{"compound": "amorphous InGaZnO4 (cooled at 3 K/ps)", "system": "O atom (neighbours Ga at 1.85 Å (which has 3 O), In at 2.19 Å (5 O), In at 2.20 Å (6 O); 3.21 Å from the defect) at an O vacancy (charge +1; the missing O was bonded to 1 Ga and 3 Zn; nearest metals Ga at 1.9 Å, Zn at 2.1 Å, Zn at 2.8 Å, Zn at 3.1 Å and Ga at 3.3 Å)", "method": "r2SCAN meta-GGA", "remark": "a learned potential made the glass; it may ionize in a larger cell; this form is never the stable one in HSE06", "spin-up minus spin-down s-electron count in the atomic PAW sphere [electrons]": 0.004, "p-orbital spin population in the atom's PAW sphere [electrons]": 0.052}